Calculated properties

We ran LDA on ZrTe2 (P-3m1) and found that its lowest zone-center optical phonon frequency (negative if imaginary) is 103.8 1/cm. We ran PET-OMat-S+D3(BJ) (machine-learned potential) on InS (C2/m) and found that its lowest zone-center optical phonon frequency (negative if imaginary) is 44.73 1/cm.